When the (1 0 0) Mn6LaGe6 surface in Cmmm is calculated with r2SCAN, the surface energy per unit area is 1.09 J m⁻².
We ran HSE06 with spin-orbit coupling where it matters, at 300 K on AlZnPSe in R3m and found that its valence-band DOS effective mass m_d* from HSE06 is 0.78 mₑ.
When Cr2RaO6 in Cmcm is calculated with Boltzmann equation in r2SCAN+U (remark: without scattering by spins), the lattice thermal conductivity anisotropy κ_max/κ_min at 300 K (r2SCAN+U, BTE) is 3.85, the lattice thermal conductivity along the least conductive direction at 300 K (BTE, r2SCAN+U) is 1.20 W/(m K) and the r2SCAN+U direction-averaged lattice thermal conductivity κ_L at 300 K is 2.44 W/(m K).
We ran r2SCAN+rVV10 on Cu2HgSiS4 in Pmn21 and found that its κ_lat along the a axis at 300 K from the phonon Boltzmann equation in r2SCAN is 1.76 W/(m K), its b-axis lattice thermal conductivity at 300 K from the Boltzmann transport equation with r2SCAN is 1.32 W/(m K), its lattice contribution to the c-axis thermal conductivity at 300 K from Boltzmann transport theory at the r2SCAN level is 1.56 W/(m K), its phonon mean free path at which the normalized cumulative κ_L reaches 0.5 (BTE with r2SCAN, T = 300 K) is 97.5 nm, its mean κ_lat at 300 K with no phonon–isotope scattering (r2SCAN phonon BTE) is 1.56 W/(m K) and its relative weight of four-phonon processes in the scattering of heat-conducting phonons at 300 K (r2SCAN Boltzmann transport) is 23.0 %.
We ran r2SCAN+rVV10 on Ga2CuAsSe2 in I-4m2 and found that its volume is 21.9 Å³ per atom.
We ran r2SCAN+rVV10 on lithium zinc germanate (Li2ZnGeO4) in Pc and found that its hydrostatic piezoelectric coefficient d_h is 0.6 pC/N, its highest piezoelectric charge constant in shear is 12.7 pC/N and its highest piezoelectric coupling k² for thickness-shear vibration is 11.8 %.
When Ga2CuAsTe2 in I-4m2 is calculated with r2SCAN+rVV10, the density ρ is 5.82 g/cc, the formation energy ΔE_cp relative to the most competing phases is 17 meV/atom and the energy of cohesion is 3.39 eV/atom.
We ran anisotropic Eliashberg theory in r2SCAN on GaNb3C in Cmcm and found that its anisotropic Eliashberg Tc with the r2SCAN functional (incl. SOC correction, if any) is 2.1 K.
We ran r2SCAN+rVV10 on CdHgCa2Se4 in I-42m and found that its volume is 31.7 Å³ per atom.
When InZnPt6 in P4/mmm is calculated with Eliashberg theory (on r2SCAN's linear response, with PBEsol's spin-orbit correction), the r2SCAN λ⟨ω²⟩ with spin-orbit correction where applied is 77 meV² and the r2SCAN logarithmically averaged phonon energy ħω_log, with the spin-orbit coupling correction if any is 10.3 meV.
When InPd5Se in P4/mmm is calculated with r2SCAN+rVV10, the current spin polarisation (positive for majority spin) is 0.00 %, the root-mean-square band velocity at E_F is 3.92 10⁵ m/s, the smallest principal plasma frequency is 3.30 eV, the ρ_0λ is 18.9 10⁻¹⁶ Ω m², the ρλ figure of merit along the optimum axis is 18.5 10⁻¹⁶ Ω m² and the ρλ figure of merit along the least favorable axis is 19.1 10⁻¹⁶ Ω m².
When YZr2N3 in P-3m1 is calculated with r2SCAN, the density ρ is 6.79 g/cc, the formation energy ΔE_cp relative to the most competing phases is 9 meV/atom, the energy of cohesion is 6.94 eV/atom and the electronic DOS g(E_F) is 0.26 per eV per atom.
We ran r2SCAN on the (0 1 0) PdBa surface in Cmcm and found that its work function φ is 2.05 eV.
We ran rev-vdW-DF2 on trigonal lithium hexafluorozirconate and found that its density ρ is 3.61 g/cc and its formation energy ΔE_cp relative to the most competing phases is -20 meV/atom.
When Cd3Hg2SeS4 in I-4m2 is calculated with HSE06, the computed minimum direct band gap is 1.04 eV.
When HgAg2GeSeS3 in Pmn21 is calculated with r2SCAN+rVV10, the enthalpy of formation is -0.26 eV/atom.
When the (0 1 0) Cs3BP2 surface in C2/c is calculated with r2SCAN, the surface energy per unit area is 0.20 J m⁻².
When Cu6Pd12Te in R-3 is calculated with Boltzmann equation in r2SCAN (remark: without scattering by electrons; metallic, and in good metals electrons carry most of the heat; the lattice part leaves out scattering by electrons, so may be too high), the max-to-min anisotropy ratio of the phonon thermal conductivity at 300 K from r²SCAN BTE calculations is 1.00, the minimum over directions of the lattice thermal conductivity κ_l at 300 K from r2SCAN Boltzmann transport is 1.77 W/(m K) and the κ_l,avg at T = 300 K (r²SCAN) is 1.77 W/(m K).
When iron oxyfluoride (FeOF) in P42/m is calculated with r2SCAN+U, Reuss's bound at 300 K, the K_R (300 K, r2SCAN+U) is 136.7 GPa.
We ran r2SCAN on scandium dioxide (ScO2) in C2/m and found that its density ρ is 4.04 g/cc, its formation energy ΔE_cp relative to the most competing phases is 77 meV/atom and its energy of cohesion is 6.38 eV/atom.
We ran PBEsol on yttrium barium copper oxide (Ba2YCu3O7) in Pmmm and found that its density ρ is 6.58 g/cc, its formation energy ΔE_cp relative to the most competing phases is 5 meV/atom and its electronic DOS g(E_F) is 0.28 per eV per atom. In the lab, Ba2YCu3O7 (Pmmm) shows a density of 6.37 g/cm³ (theoretical density of ideal crystal).
When GaFe10B3 in Fm-3m is calculated with r2SCAN+DMFT at 600 K with a fixed double counting, paramagnetic, with an assumed rate for phonons, the dc resistivity ρ at T = 600 K (DMFT) is 92 uOhm cm.
When Nb8In in I4/mmm is calculated with r2SCAN, the relative width of the superconducting gap distribution on the Fermi surface in r2SCAN, with any spin-orbit coupling correction is 30 %, the intrinsic London penetration depth from r²SCAN, with any correction for spin-orbit coupling is 62 nm, the r2SCAN superconducting coherence length in the clean limit, including any spin-orbit correction is 26 nm, the r2SCAN λ⟨ω²⟩ with spin-orbit correction where applied is 273 meV², the r2SCAN logarithmically averaged phonon energy ħω_log, with the spin-orbit coupling correction if any is 13.5 meV and the μ₀H_c(0 K) is 150 mT.
We ran r2SCAN on the (11-22) surface of SrAl2O4 in P63 (remark: perhaps lowered by a distortion) and found that its surface energy per unit area is 1.53 J m⁻².